scandium at a Σ5 coincidence-site-lattice symmetric tilt boundary in fcc Ir, (210) plane and [001] tilt axis, solute coverage of 1.21 nm⁻² by DFT (r2SCAN) (remark: this method missed its lab check) → segregation energy at the most favorable segregation site, referenced to the lowest-energy bulk Ir site (negative means segregation is favorable) -0.77 eV